Within optB88-vdW//rev-vdW-DF2, CH3 adsorbed on Mo(110) already carrying 10.7 O adatoms per square nanometre (surface cell area 1.12 nm²) (remark: the same calculation in rev-vdW-DF2 missed its lab check on clean surfaces; the layer has a lower arrangement that the search missed) is found to have a ΔE_ads (negative for stable adsorption) of -2.28 eV.
Within RPBE//rev-vdW-DF2, chd adsorbed on Rh(111) precovered with 1.9 (Cp) per nm² (1.57 nm² cell, chd: 1,3-cyclohexadiene) (remark: the same calculation in rev-vdW-DF2 missed its lab check on clean surfaces) is found to have a ΔE_ads (negative for stable adsorption) of -0.12 eV.
Within rev-vdW-DF2, Sc(MeCp)3 adsorbed on Al/Sc-terminated Al3Sc(111) precovered with 3.4 C2H5 per nm² (2.03 nm² cell) (remark: this method missed its lab check on clean surfaces; the surface itself rearranges; the layer rearranges into a higher form than its reference, and a lower one may exist) is found to have a ΔE_ads (negative for stable adsorption) of -0.76 eV and a ΔE_ads relative to the clean surface (positive = weaker adsorption) of 0.88 eV.
Within RPBE//rev-vdW-DF2, adsorbed HF on tetragonal MoSi2(112) (Si termination, 16.9 F/nm² preadsorbed) (surface cell area 1.24 nm²) (remark: the same calculation in rev-vdW-DF2 missed its lab check on clean surfaces; the surface itself rearranges; the layer has a lower arrangement that the search missed; may include a further rebuilding of the surface) is found to have a ΔE_ads (negative for stable adsorption) of 0.00 eV and a ΔE_ads relative to the clean surface (positive = weaker adsorption) of 0.10 eV.
CF2 on alpha-cristobalite SiO2(101) bearing 4.9 surface NH2 groups per nm² (0.61 intact molecules per nm²) was studied in r2SCAN+rVV10 (remark: not checked against measurements; the surface is metastable, as it has a lower form; at best metastable, as a reacted form is lower in r2SCAN+rVV10), where its binding energy to the surface (negative if bound) equals -0.61 eV.
Within rev-vdW-DF2//r2SCAN+rVV10, Ta(NtBu)(NEt2)3 adsorbed on fluorinated rutile TiO2(110), with 5.2 terminal F and 5.2 bridging F per nm² (0.65 intact molecules per nm²) (remark: not checked against measurements; its spin isn't that in which it was relaxed; the gap nearly closes, so it's sensitive to the cell and method; depends on the slab's thickness; the surface is metastable, as it has a lower form) is found to have a binding energy to the surface (negative if bound) of -1.71 eV.
Ru(dmbd)(CO)3 adsorbed on Al-terminated RuAl(100) precovered with 14.9 Al per nm² (1.61 nm² cell, dmbd: 2,3-dimethylbutadiene) was studied in RPBE//rev-vdW-DF2 (remark: the same calculation in rev-vdW-DF2 missed its lab check on clean surfaces; the surface itself rearranges; an adsorbed state may be short-lived; the layer is metastable), where its ΔE_ads (negative for stable adsorption) equals 0.78 eV and its ΔE_ads relative to the clean surface (positive = weaker adsorption) equals 0.53 eV.